Formula	System	Functional	Remark	Result
bare W(110) slab	tetrakis(dimethylamido)hafnium adsorbed on a full inhibitor layer of diethyl disulfide (bound by Et2S2 → 2 C2H5S*; 2.7 per nm²), less one molecule per cell,, 1.48 nm² surface unit cell	transition-state theory on optB88-vdW//r²SCAN+rVV10	not checked against measurements; with estimated vibrations	Arrhenius activation energy of molecular desorption (250 °C) 1.02 eV; log10 of the rate constant of molecular desorption in s⁻¹ (150 °C) 6.9; log10 of the rate constant of molecular desorption in s⁻¹ (250 °C) 9.3; log10 of the rate constant of molecular desorption in s⁻¹ (350 °C) 10.8
a-HfO$_{2}$ surface covered with fluorine at 6.7 atoms/nm²	MoCl5 adsorbed, 1.19 nm² surface unit cell	transition-state theory on r²SCAN+rVV10	not checked against measurements; one patch of a glass that a learned potential made; the slab has a lower form	Arrhenius activation energy of molecular desorption (250 °C) 1.66 eV; log10 of the prefactor of molecular desorption in s⁻¹ (250 °C) 17.9; log10 of the rate constant of molecular desorption in s⁻¹ (150 °C) -1.9; log10 of the rate constant of molecular desorption in s⁻¹ (250 °C) 1.9; log10 of the rate constant of molecular desorption in s⁻¹ (350 °C) 4.4; log10 of the rate constant of molecular desorption in s⁻¹ (450 °C) 6.3
bare Cu(111)	reaction Hf(OiPr)4 → Hf(OiPr)3* + OiPr* (Hf(OiPr)4 = tetraisopropoxohafnium) at a full inhibitor layer of acetic acid (bound by AcOH → C2H3O2* + ½ H2; 6.7 per nm²), 1.48 nm² cell	optB88-vdW//r²SCAN+rVV10	not checked against measurements; a higher saddle may lie on the way; a surface atom is drawn up, over an unknown barrier; from a constrained structure, not a true saddle; the inhibitors move aside, over an unknown barrier	transition-state energy (relative to the separated reactants) 1.26 eV; activation barrier (from the adsorbed state) 2.33 eV; shift of the transition-state energy by the inhibitor (inhibited less uninhibited surface, each at its best site) 2.37 eV
non-crystalline SiO$_{2}$ (OH coverage 4.1 nm⁻²) carrying the adduct of O-H* + Ru(cymene)(chd) → O-Ru(cymene)(chd·H)*	reaction Ru(cymene)(chd·H)* + H2 → Ru(chd·H)(H2)* + cymene (with further changes of bonds), 1.45 nm² surface unit cell	r²SCAN+rVV10	not checked against measurements; a lower path may exist; one patch of a glass that a learned potential made; the precursor's own reaction is doubtful; the saddle covers only part of the step; the slab has a lower form	activation barrier (from the adsorbed state) 1.35 eV; transition-state energy (relative to the separated reactants) 1.21 eV
clean TiN(100)	reaction Ru(chd)(CO)3 → C9H7O3Ru* + H* (by C-H scission, on the surface's metal atoms; Ru(chd)(CO)3 = tricarbonyl(1,3-cyclohexadiene)ruthenium) at a full inhibitor layer of ethanol (bound by EtOH → C2H5O* + ½ H2; 6.7 per nm²), A = 1.78 nm², P = 10 Pa	transition-state theory on rev-vdW-DF2//r²SCAN+rVV10	not checked against measurements; from a constrained structure, not a true saddle; with estimated vibrations	log10 of the reaction probability per collision (250 °C) -36.9
Ru(0001)-(2×2)-O (0.25 ML, hcp sites)	reaction [C6H5N]H* + Hf(NMe2)4 → [C6H5N]Hf(NMe2)3* + HNMe2 (Hf(NMe2)4 = tetrakis(dimethylamido)hafnium) at a full inhibitor layer of aniline (bound by aniline → C6H6N* + ½ H2; 4.0 per nm²), A = 1.76 nm², P = 10 Pa	transition-state theory on rev-vdW-DF2//r²SCAN+rVV10	not checked against measurements; from a constrained structure, not a true saddle; the final products' energy is unknown; with estimated vibrations	log10 of the net rate per site in s⁻¹, ignoring competing reactions (150 °C) -51.0; log10 of the net rate per site in s⁻¹, ignoring competing reactions (250 °C) -42.3; log10 of the net rate per site in s⁻¹, ignoring competing reactions (350 °C) -36.4
disordered RuO2 layer on Ru(0001), with 3.8 OH per nm² (a model of ruthenium's native oxide)	bis(ethylcyclopentadienyl)ruthenium adsorbed on a full inhibitor layer of bis(dimethylamino)dimethylsilane (bound by SiMe2(NMe2)2 + H* → SiC4H12N* + C2H7N; 1.9 per nm²), 1.57 nm² cell, gas at 10 Pa	transition-state theory on optB88-vdW//r²SCAN+rVV10	not checked against measurements; its electronic state is in doubt; one patch of a glass that a learned potential made; with estimated vibrations	log10 of the equilibrium fractional coverage by the intact molecule, ignoring reactions (250 °C) -5.5